crystal; space group; system; method; remark; magnetic moment [μ_B/atom]; measured
hafnium vanadium tin sulfide HfV2SnS8; P2/m, #10; ferromagnetic configuration; r²SCAN+D3(BJ); -; 0.17; -
U2Ir2Sn intermetallic; P4/mbm, #127; -; DFT-LDA; -; 0.31; -
NiCo2HfO6; R3; +2.4% biaxial strain in the (0001) plane, other dimensions held; HSE06 hybrid DFT; -; 0.20; -
Mn3AlB4; Pmmm; +2% biaxial strain in the (001) plane; r²SCAN+rVV10; -; 0.91; -
BaMn2NP; Cmcm, #63; under 7.5 GPa; DFT (PBEsol); not the ground state; 0.38; -
europium bismuth antimonide Eu2BiSb2; Immm, #71; under uniaxial strain of -1% in the [010] direction; DFT (PBEsol); -; 2.72; -
iron nickel silicide FeNiSi; P6_3/mmc, #194; -; rev-vdW-DF2; -; 0.52; -
Ti2MnSe3S3; Cm; -; r²SCAN+rVV10; -; 0.34; -
CoRu2Ag intermetallic; P4/mmm, #123; -; DFT-LDA; doubtful; 0.17; -
WIr3Co2 intermetallic; C2/m, #12; under uniaxial strain of -2.25% in the [001] direction; DFT (PBEsol); doubtful; 0.36; -
zircon-type GdVO4; -; under uniaxial strain of -0.8% in the [001] direction; MVS; -; 1.17; -
Mn3SeO8; P2, #3; -; r2SCAN meta-GGA; not the ground state; 0.75; -
Sr2Mn2OSe2F2; I4/mmm, #139; ferromagnetic configuration; HSE06 hybrid DFT; -; 1.11; -
CrPtGa; P3m1; -; r2SCAN meta-GGA; -; 1.35; -
C10H24N2NiO6; C2, #5; under 2 GPa; TASK; -; 0.05; -
Fe2Rh3Pt2Ni intermetallic; Amm2, #38; -; DFT (PBEsol); -; 0.74; -
barium gadolinium selenide BaGd2Se3; C2/m, #12; -0.8% (100) biaxial strain; HSE06 hybrid DFT; -; 0.00; -
manganese gallium oxide Mn7Ga2O6; C2/m, #12; -; HSE06 hybrid DFT; -; 1.97; -
Nb3Co8Pt intermetallic; P3m1, #156; under 12 GPa; r2SCAN meta-GGA; -; 0.81; -
KMnVF6; P312; -1% biaxial strain in the (0001) plane; DFT (PBEsol); -; 0.78; -
Sr2CoN2O8; C2/m, #12; -; HLE16; -; 0.23; -
cobalt iron silicide Co2FeSi; Fm-3m, #225; shear strain of +1.8% between the [001] and [110] directions; PBEsol+SOC; -; 1.30; unstrained Co2FeSi (L2_1, Fm-3m): saturation moment per atom 1.5 μB (ordered bulk samples)
FeAlSn intermetallic; I4mm, #107; -; MS1; -; 0.33; -
vanadium tin platinum sulfide VSnPtS6; P3m1, #156; -; DFT-LDA; -; 0.12; -